When a L10 AuAg(110) slab (10.3 Å thick film) is calculated with DFT (PBE) (remark: doubtful), the minimum interatomic distance is 2.880 Å. We ran DFT-LDA on WMo2ReS8 (space group Pmm2, no. 25) and found that its density of states within about 0.4 eV of the Fermi energy is 0.245 states/eV per atom. We ran MS2 on a sheet of ScNbSe6 (remark: doubtful) and found that its workfunction is 5.57 eV. We ran DFT (PBEsol) on Li4Au2GaP (space group Cm) and found that its atomic volume is 14.1 Å³ per atom. When a neutral vacancy on the Ru sublattice in WRuN (space group P4/nmm, no. 129) (24-atom host supercell, chemical potentials taken from the elemental phases) is calculated with MACE-MPA-0 (machine-learned potential), the energy of formation is 1.29 eV. When MnAlO3 (space group P-1, no. 2) is calculated with AM05, the largest on-site spin moment is 3.518 μ_B. We ran revTPSS on a Pb5S4Se(010) slab (space group Immm, no. 71) (8.9 Å thick film) and found that its electron affinity is 3.47 eV. We ran PET-MAD-S 1.6+D3(BJ) (machine-learned potential) on NaLiTiMoO6 (space group R3, no. 146) and found that its elastic constant C44 is 21.46 GPa, its maximum zone-centre phonon frequency ω_max of the modelled cell is 894.1 cm⁻¹ and its alloy formation enthalpy from the R3 parent compounds Li2TiMoO6 and Na2TiMoO6 is 19.02 meV/atom. We ran DFT (PBEsol) on Sc2In2AlGaN6 (space group Cm, no. 8) and found that its atomic volume is 13.4 Å³ per atom. We ran DFT (PBEsol) on a sheet of InGaSSe (remark: doubtful) and found that its ionisation energy is 5.89 eV. We ran GFN1-xTB (tight binding) on Ga4AsP3 (space group P-43m) and found that its compression modulus is 66 GPa. When Sb2Te3 (space group Pnma, no. 62) is calculated with DFT-LDA (remark: doubtful: it includes the strain energy of another functional's geometry), the formation energy per atom is -0.07 eV per atom. Experiment gives Sb2Te3 (R-3m) a formation enthalpy of -56.49 kJ/mol (273 K, metal solution calorimetry). When Sc3InGaN5 (space group Cm) is calculated with HSE06 hybrid DFT, the theoretical bandgap is 2.60 eV. When In3Sn (space group Cmmm) is calculated with DFT (PBE), the atomic volume is 27.6 Å³ per atom. We ran DFT (PBE) on the (11-20) surface of BaSrNF (space group R3m) (3.8 Å film) and found that its electron affinity is 1.25 eV. When a freestanding sheet of HfSSe (space group P2/m, no. 10) (layer count 2) is calculated with DFT (PBEsol), the electron affinity is 5.31 eV.